Calculated properties

The (001) face of wolframite-type iron tungstate (film thickness 4.9 Å) was studied in DFT-r2SCAN, where its mean distance to the nearest neighbour equals 1.802 Å, its distance between the film's outermost nuclei equals 4.293 Å and its shortest distance between two atoms equals 1.773 Å.

The (010) face of AgInHfS$_{3}$ [Cmcm, No. 63] (film thickness 22.5 Å) was studied in DFT-PBEsol, where its mean distance to the nearest neighbour equals 2.497 Å, its distance between the film's outermost nuclei equals 20.49 Å and its shortest distance between two atoms equals 2.356 Å.

The (11$\bar{2}$0) face of Ra$_{2}$AsI [R$\bar{3}$m, No. 166] (film thickness 9.8 Å) was studied in DFT-HSE06, where its mean distance to the nearest neighbour equals 3.318 Å, its distance between the film's outermost nuclei equals 7.187 Å and its shortest distance between two atoms equals 3.187 Å.

The (100) face of SrMg$_{2}$PtIn [I4mm, No. 107] (film thickness 6.6 Å) was studied in DFT-r2SCAN, where its mean distance to the nearest neighbour equals 2.774 Å, its distance between the film's outermost nuclei equals 4.664 Å and its shortest distance between two atoms equals 2.583 Å.

Within DFT-r2SCAN, the (010) surface of SrMg5In6 [Cmmm] (7.1 Å film) is found to have a mean distance to the nearest neighbour of 3.161 Å, a distance between the film's outermost nuclei of 5.070 Å and a shortest distance between two atoms of 3.076 Å.

Within DFT-PBEsol, the (110) surface of VFe2Pt2 [C2/m] (9.5 Å film) (remark: doubtful) is found to have a mean distance to the nearest neighbour of 2.554 Å, a distance between the film's outermost nuclei of 8.733 Å and a shortest distance between two atoms of 2.514 Å.

Within DFT-r2SCAN, the (10-11) surface of IrRhPd [P-3m1] (9.2 Å film) is found to have a mean distance to the nearest neighbour of 2.657 Å, a distance between the film's outermost nuclei of 8.866 Å and a shortest distance between two atoms of 2.608 Å.

The (110) surface of Sc2RuBi [P4/mmm] (4.6 Å film) was studied in DFT-r2SCAN, where its mean distance to the nearest neighbour equals 2.754 Å, its distance between the film's outermost nuclei equals 2.734 Å and its shortest distance between two atoms equals 2.559 Å.

The (100) face of Cs$_{2}$MgI$_{4}$ [I4/mmm, No. 139] (film thickness 14.5 Å) was studied in DFT-HSE06, where its mean distance to the nearest neighbour equals 3.183 Å, its distance between the film's outermost nuclei equals 12.31 Å and its shortest distance between two atoms equals 2.826 Å.

Within DFT-r2SCAN, the (010) face of CaAs$_{2}$ [P2$_{1}$/m, No. 11] (film thickness 9.4 Å) is found to have a mean distance to the nearest neighbour of 2.611 Å, a distance between the film's outermost nuclei of 7.781 Å and a shortest distance between two atoms of 2.349 Å.

Within DFT-r2SCAN, the (11$\bar{2}$0) face of Zn$_{2}$STe [R3m, No. 160] (film thickness 8.1 Å) is found to have a mean distance to the nearest neighbour of 2.366 Å, a distance between the film's outermost nuclei of 7.022 Å and a shortest distance between two atoms of 2.263 Å.

The (100) face of Mg$_{2}$CdZnSe$_{4}$ [I$\bar{4}$2m, No. 121] (film thickness 14.8 Å) was studied in DFT-HSE06, where its mean distance to the nearest neighbour equals 2.462 Å, its distance between the film's outermost nuclei equals 15.47 Å and its shortest distance between two atoms equals 2.296 Å.